Computed values

The (0001) facet of hexagonal VSi2 (12.6 Å film) was studied in DFT-PBEsol, where its average nearest-neighbour interatomic distance equals 2.475 Å, its slab thickness d between the centres of the outermost atoms equals 10.68 Å and its shortest nearest-neighbor distance equals 2.429 Å.
Within DFT (LDA), a nanosheet of Mo1 Nb1 S6 W1 (Cm, no. 8) (1 layer) (remark: doubtful: it includes the strain energy of another functional's geometry) is found to have a formation energy per atom of -1.0 eV atom⁻¹.
Within r²SCAN+rVV10, Mo substituting for Nb in NbPb2 (P6222) (16.7% Mo) is found to have a density of electronic states g(E) within roughly 0.4 eV on either side of the Fermi level of 0.580 states/eV per atom.
Al2 As2 In3 P3 (R3m, no. 160) was studied in PET-MAD-S 1.6 (machine-learned potential), where its volume equals 25 Å³ per atom.
Within r²SCAN+SOC, the (11-20) surface of YAl2Si2 (P-3m1) (6.3 Å film) is found to have a DOS at the Fermi level of 0.305 states/eV per atom.
A nanosheet of Cd1 Mo1 O6 Te1 (P-42_1m, no. 113) (2 layers) was studied in PBE+D3(BJ), where its average nearest-neighbour interatomic distance equals 1.877 Å, its height difference Δz between the highest and lowest atoms equals 17.02 Å and its mean interlayer spacing ⟨d⟩ equals 9.125 Å.
Within RPBE, Mn1 S2 (Pa-3, no. 205) is found to have a density of electronic states g(E) within roughly 0.4 eV on either side of the Fermi level of 0.484 states/eV per atom, a spin polarization P close to the Fermi level of -93.34 % and a largest local spin magnetic moment μ_spin of 1.129 μB. When Mn1 S2 (pyrite, Pa-3) is measured, the ordered moment is 5 μB (for Mn).
Within DFT-PBEsol, the point defect Sb_Si (next to 2 Ni, 4 Pt and 2 Si) in Ni1 Pt3 Si4 (Pm, no. 6) (25% Sb) is found to have a density of electronic states g(E) within roughly 0.4 eV on either side of the Fermi level of 0.322 states/eV per atom.
Within GLLB-SC, Bi1 Ge1 Sb1 Te4 (P2_1/m, no. 11) is found to have a harmonic mean of the directional hole effective masses of 0.088 m₀.
Within DFT-PBEsol, the (001) facet of β-SnF2 (16.5 Å film) is found to have a conduction band minimum below the vacuum level of 2.4 eV.
The (010) facet of Cd4 Se1 Te3 (Cm, no. 8) (4.6 Å film) was studied in HSE06@PBE, where its ionization potential equals 6.1 eV.
C2 Ga1 V1 (R3m, no. 160) was studied in vdW-DF-cx, where its calculated maximum bandgap in the neighbourhood of the Fermi energy equals 0.546 eV and its calculated occupied-unoccupied gap equals 0.546 eV.
Within r²SCAN+SOC, Mo3 N4 W1 (Cm, no. 8) is found to have a density of electronic states g(E) within roughly 0.4 eV on either side of the Fermi level of 0.355 states/eV per atom.
Pb1 S2 Sn1 (Amm2, no. 38) was studied in HSE06@PBE, where its calculated maximum bandgap in the neighbourhood of the Fermi energy equals 1.008 eV and its calculated occupied-unoccupied gap equals 1.008 eV. When Pb1 S2 Sn1 (Pnma) is measured, the optical gap is 1.05 eV.
Zr4Ru2N (Fd-3m) was studied in PET-OMat-S+D3(BJ) (machine-learned potential), where its formation energy per atom equals -0.9 eV atom⁻¹.
Within SCAN, Cu4 Na1 S4 (P-3m1, no. 164) is found to have a density of electronic states g(E) within roughly 0.4 eV on either side of the Fermi level of 0.253 states/eV per atom.
Within revPBE, the (110) facet of zinc-blende SiC (4.6 Å film, hydrogen-capped) (remark: doubtful: it includes the strain energy of another functional's geometry) is found to have an E_surf with the bulk solid and H2 molecules as reference states of -0.104 J m⁻².
Within DFT-PBEsol, S1 Se3 Tl4 (Fmm2, no. 42) is found to have a formation energy per atom of -0.2 eV atom⁻¹.
Within optB88-vdW, the point defect Al_Li^× in Al2 Li1 Pt1 (Fm-3m, no. 225) (32-atom cell, from the pure elements) (remark: doubtful: it includes the strain energy of another functional's geometry) is found to have an E_form of 2.1 eV.
Al6 O12 W1 (R-3, no. 148) was studied in DFT-PBEsol (remark: doubtful), where its electron effective mass m* equals 6.32 m₀.
Cd2 Cl6 Mg1 (P-31m, no. 162) was studied in GLLB-SC (remark: doubtful), where its harmonic mean of the directional hole effective masses equals 1.524 m₀.
A neutral La vacancy (site 2 of 2) in cubic La2O3 (Ia-3) (40-atom cell) was studied in DFT (r2SCAN), where its net magnetic moment of the simulation cell (spin only) equals 3 μB and its largest local spin magnetic moment μ_spin equals 0.174 μB.
Within DFT (LDA), the (001) facet of theta-Al2O3 (16.5 Å film) (remark: doubtful: it includes the strain energy of another functional's geometry) is found to have a surface energy γ of 1.8 J m⁻². Experiment gives Al2O3 (phase not stated) a mean surface energy of 0.905 J/m² (face).
The (10-10) facet of Br3 Cd1 Cs1 (P6_3/mmc, no. 194) (19.8 Å film) was studied in DFT-PBEsol, where its conduction band minimum below the vacuum level equals 2.8 eV.